[DFT-LDA] InI [Cmcm, No. 63], (100)-oriented surface, 9.5 Å thick film (remark: doubtful: it includes the strain energy of another functional's geometry): surface energy γ = 0.22 J/m^2
[WC] Ge2SeTe [Cm], (010) surface, 6.1 Å film (remark: doubtful: it includes the strain energy of another functional's geometry): surface energy γ = 0.49 J/m^2
[DFT (PBEsol)] Si2CGe [P3m1], (11-20) surface, 5.2 Å film: surface energy γ = 0.75 J/m^2
[PET-OMat-S (machine-learned potential)] HfBaCCl [R3m, No. 160], (11-20)-oriented surface, 7.1 Å thick film: surface energy γ = 0.55 J/m^2